DFT-r2SCAN run on H-terminated Si₀.₅Ge₀.₅(100)-(2×1), one H per dimer atom, with added O at 3.3 nm⁻², recoil ejection of SiO2 from the surface, outward-normal kick to the whole SiO₂ group incl. shared ligands, 1 Si-Ge, 1 Si-O and 2 O-Si bonds to the surface, Si 2.69 Å below the highest atom, 1.22 nm² cell, 0 K (remark: Bader's method divides the host's own bonds unreliably) finished: net Bader charge of the kicked silicon atom prior to recoil = 2.57 e, average net atomic charge (Bader) per Ge atom bonded to it before the recoil is applied = 0.02 e, average net atomic charge (Bader) per Si atom bonded to it before the recoil is applied = 1.71 e